Simulation summary

DFT (PBEsol) gives a sheet of VAsI (remark: doubtful) an electron work function of 4.51 eV.

PBEsol+D3(BJ) predicts that InAl5N6 in P3m1 (at 10 GPa) has a calculated direct gap E<sub>g</sub>,dir of 1.694 eV.

vdW-DF-cx gives tetragonal LaB<sub>2</sub>C<sub>2</sub> in P4/mbm a D(E) averaged from about 0.2 eV below to about 0.2 eV above E<sub>F</sub> of 0.198 states/eV per atom.

DFT-LDA gives rhombohedral Mn<sub>2</sub>ZrSnO<sub>6</sub> in R3 a calculated band-gap energy of 1.10 eV.

LAK predicts that trigonal AlNb<sub>2</sub>AsS<sub>4</sub> in P-3m1 (remark: doubtful) has a D(E) averaged from about 0.2 eV below to about 0.2 eV above E<sub>F</sub> of 0.153 states/eV per atom.

HSE06@PBE predicts that gray selenium (Se) (+1.6% biaxial strain in the (0001) plane) has a calculated band-gap energy of 1.18 eV. In the lab, unstrained Se (grey (trigonal), P3121) shows a band gap of 1.8 eV.

MACE-MPA-0 (machine-learned potential) gives Fe2Pt3Mn3 in P4mm a cell volume per atom of 13.6 Å3/atom.

DFT (PBE) gives orthorhombic CsCdClI<sub>2</sub> in Pmmm (-1% biaxial strain in the (010) plane) a cell volume per atom of 38.5 Å3/atom.